Computed values

- Pd2Te3Se (space group C2/m): r2SCAN+rVV10 interband ε2 (0.5 eV) 27, interband ε2 (0.75 eV) 29, interband ε2 (1 eV) 27, interband ε2 (1.25 eV) 28, interband ε2 (1.5 eV) 28, interband ε2 (2 eV) 24